Simulation summary

TASK predicts that interstitial H near the interface of amorphous Al2O3 on monolayer WSe2 (0.4 Å into the monolayer WSe2 from interface 2, bonded to 1 O at charge +1, bonded to 1 Al at charge -1) (remark: one site in one model; includes a wider rearrangement of the stack; not converged with the cell's size; its depth differs with its charge; the same calculation in HSE06 missed its lab check) has a thermodynamic charge transition level ε(+1/-1) relative to the valence band maximum of monolayer WSe2 of 1.29 eV.